First-principles data

[r²SCAN+rVV10 with HSE06 band edges] P6_3/mmc VP(10-10)/F-43m ZnTe(100) Schottky contact (remark: this method failed a lab check: a barrier's change between two metals on one substrate): electron barrier = 1.36 eV, hole barrier = 0.673 eV
[r²SCAN+rVV10] film of P4/mmm CoPt(001) on I-42m Cu2ZnGeSe4(001): shortest distance across = 2.42 Å, interface dipole = -0.194 eV
[r²SCAN+rVV10] film of Fm-3m RbH(110) on I-42d CuInS2(101): work of separation = 1.14 J/m², shortest distance across = 1.76 Å, interface dipole = -2.98 eV
[r²SCAN+rVV10] P63/mmc Dy(0001) on P42/mnm RuO2(110): work of separation = 5.69 J/m², shortest distance across = 2.11 Å, contact potential = -2.11 eV
[r²SCAN+rVV10] film of Fm-3m MgS(100) on I-42d CuGaS2(110): work of separation = 0.613 J/m², shortest distance across = 2.42 Å, interface dipole = -1.34 eV
[r²SCAN+rVV10 with HSE06 band edges] I4/mmm SrO2(001)/P2/c ScNbO4(010) heterojunction: valence offset (film less substrate) = 1.23 eV, conduction offset (film less substrate) = 0.798 eV
[r²SCAN+rVV10 with HSE06 band edges] Fdd2 Ba3P4(010) on Pmc21 AlInN2(100) [wurtzite (11-20)]: valence offset (film less substrate) = 1.41 eV, conduction offset (film less substrate) = -0.0337 eV
[r²SCAN+rVV10 with HSE06 band edges] I4/mmm WSi2(001)/P2_1/c La2SiO5(100) Schottky contact, lattice match 2 (remark: this method failed a lab check: a barrier's change between two metals on one substrate): electron barrier = 1.95 eV, hole barrier = 4.29 eV
[HSE06 with r²SCAN's spin-orbit shift] InOCl/HfSe3 van der Waals heterostructure: theoretical lower sheet's gap = 1.05 eV, theoretical upper sheet's gap = 4.25 eV
[r²SCAN+rVV10] film of Fm-3m Yb(110) on Fm-3m BaO(100), lattice match 2: shortest distance across = 2.15 Å, interface dipole = 2.03 eV
[r²SCAN+rVV10] film of Pnnm RuP2(001) on 4H SiC(10-10): work of separation = 3.27 J/m², shortest distance across = 1.82 Å, interface dipole = 0.0698 eV
[r²SCAN+rVV10 with HSE06 band edges] Cr(110)/Sc2Si2O7(110) interface: electron barrier = 1.45 eV